DFT (r2SCAN) predicts that orthorhombic TaMnAl (Imma, orthorhombic) has a ΔH_f of -0.3 eV atom⁻¹.
derived from DFT (r²SCAN) gives monoclinic Mg2Si2AsP3 (C2, monoclinic) a r²SCAN bandgap before the G₀W₀ correction of 1.57 eV.
DFT-PBEsol predicts that orthorhombic VNiGe (Pnma, orthorhombic) has a shear modulus of elasticity of 66 GPa and a modulus of elasticity in tension of 177 GPa.
DFT (r2SCAN) gives CsMg(BF4)3 (R-3) a ρ of 2.52 g/cm^3, a formation energy with respect to competing phases of 9 meV/atom and a cohesive energy (E_coh) of 5.12 eV atom⁻¹.
r²SCAN+rVV10 predicts that rhombohedral HoB3O6 (R-3, rhombohedral) (remark: 4f levels left out) has a calculated ΔE (lowest direct gap − fundamental gap, free-standing 1L) of 0.05 eV, a monolayer ionization potential of 7.36 eV, a vacuum potential step across an isolated monolayer of 0.00 eV, a calculated bulk-to-monolayer band-gap widening of 0.22 eV and a layer exfoliation energy of 20.9 meV Å⁻².
r²SCAN+rVV10 gives NiAs-type vanadium monotelluride a ρ of 6.58 g/cm^3, a formation energy with respect to competing phases of -61 meV/atom and a cohesive energy (E_coh) of 4.35 eV atom⁻¹.
DFT (r2SCAN) predicts that orthorhombic Fe6GaAl5 (Cmmm, orthorhombic) has a volume per atom of 13 A^3/atom.
When TiNi (Pm-3m) is measured, the Young's modulus is 83 GPa (austenite, approximate). When TiNi (phase not stated) is measured, the shear modulus is 27 GPa (parent (austenite) phase). DFT (r2SCAN) predicts that B2 nickel titanium (Pm-3m, cubic) has a shear modulus of elasticity of 34.5 GPa and a modulus of elasticity in tension of 97 GPa.
DFT (r2SCAN) predicts that rhombohedral Hf4Nb2Fe7 (R-3m, rhombohedral) has a volume per atom of 15 A^3/atom.
DFT (r2SCAN) gives rhombohedral TiIr3 (R-3m, rhombohedral) a magnetic moment per atom of 0.0 Bohr magnetons per atom.
DFT (r2SCAN) gives ScTi4Co3Pd12 (R3m) a shear modulus of elasticity of 82 GPa and a modulus of elasticity in tension of 215 GPa.
DFT (r2SCAN) gives triclinic In2C (P-1, triclinic) a volume per atom of 22 A^3/atom.